[PBE] cobalt nickel silicide Co2NiSi6 (Cmcm, No. 63) (remark: doubtful: it includes the strain energy of another functional's geometry): total-energy difference E − E(ordered I4/mmm) = -3.066 meV atom⁻¹
[PBEsol] intermetallic PtPd2 (Cmcm, No. 63): total-energy difference E − E(ordered I4/mmm) = -5.571 meV atom⁻¹
[LDA] HfZr2TiN4 (Cccm) (remark: doubtful: it includes the strain energy of another functional's geometry): total-energy difference E − E(ordered I4/mmm) = -12.11 meV atom⁻¹
[PBEsol] Cd2ZnF2Br4 (Immm, No. 71): total-energy difference E − E(ordered I4/mmm) = -29.59 meV atom⁻¹